Computed values

Compound  System  Method  Lowest CH₂ Hirshfeld group charge [e]  Most positive CH₂ group charge (Hirshfeld) [e]  Hirshfeld charge of the CH group [e]  Hirshfeld charge of the CH₃ group [e]
gaseous 1-C6H12  name: 1-hexene  ωB97X-D3(BJ)  -0.02  0.02  0.00  0.00